Simulation summary

HISS gives interstitial hydrogen near the interfaces of SiO2 with the two polar faces of Al0.25Ga0.75N (3.4 Å into the Al0.25Ga0.75N from interface 1, the metal face, (0001), of Al0.25Ga0.75N against SiO2, bonded to 1 N at charge +1, bonded to 2 Al + 1 Ga at charge -1) (remark: one site in one model; shallow levels aren't counted; its depth differs with its charge) a most stable defect charge state with the Fermi energy at the valence-band maximum of Al0.25Ga0.75N of 1 e and a lowest-energy charge state with the Fermi level at the Al0.25Ga0.75N CBM of -1 e.

rev-vdW-DF2 predicts that H/W(100) (1.2 H atoms/nm², most stable site) has a height of the hydrogen atom over the uppermost atoms of the pristine surface of 1.42 Å, a nearest H–W separation of 1.92 Å and a Bader charge of the hydrogen atom of -0.43 e.